TASK run on oxygen-vacancy–nitrogen complex near the interface of an amorphous SiO2 film on amorphous InGaZnO4, 1.3 Å into the a-InGaZnO4 from interface 1 (remark: one site in one model; a metastable level in HSE06; the glass itself may hold the carrier; the same calculation in HSE06 missed its lab check) finished: (+1/0) charge transition level above the a-InGaZnO4 VBM = 0.13 eV